First-principles data

We ran r2SCAN on μ-phase Ta₇Fe₆ and found that its net magnetic moment μ is 0.9 μ_B/atom.
When the (110) AgCu₅ surface in #38 (6.7 Å thick layer) is calculated with HSE06, the computed VBM–CBM gap is 0.0 eV.